Computed values

Within r2SCAN on r2SCAN+rVV10 geometries, a surface Ru atom (bonded to 9 Ru, and to Cl of the adsorbate; level with the adsorbate-free surface's top heavy atom; one of 3 alike) beside reacted SiHCl3 (split into Cl2Si (on Ru), H (on Ru) and Cl (on Ru)) on bare Ru(0001) slab (areal coverage of 0.99 per square nanometer) (remark: other products may be lower) is found to have an atoms-in-molecules (AIM) charge on Ru in the ground state of 0.08 e and a Ru Bader charge (core-hole state, incl. hole charge) of -0.20 e. A surface Ru atom (bonded to H, 6 Al and 4 Ru, and to Si of the adsorbate; 0.2 Å above the adsorbate-free surface's top heavy atom) beside intact adsorbed SiH3 on clean RuAl(110) (areal coverage of 1.00 per square nanometer) was studied in r2SCAN on r2SCAN+rVV10 geometries (remark: partly dissociated, with a bond stretched by over 18%; at best metastable, as a reacted form is lower), where its atoms-in-molecules (AIM) charge on Ru in the ground state equals -1.49 e and its Ru Bader charge (core-hole state, incl. hole charge) equals -1.39 e. A Ru atom (in a molecule with no bond to the surface; bonded to 10 C) of intact adsorbed (benzene)(1,3-cyclohexadiene)ruthenium on OH-terminated α-cristobalite SiO₂(101) bearing 4.9 single Si–OH groups per square nanometer (areal coverage of 0.61 per square nanometer) was studied in r2SCAN on r2SCAN+rVV10 geometries, where its atoms-in-molecules (AIM) charge on Ru in the ground state equals 0.56 e, its Ru Bader charge (core-hole state, incl. hole charge) equals 0.29 e and its number of electrons gained by the adsorbate on core-hole formation from Bader analysis, which overestimates the charge transfer equals 0.07.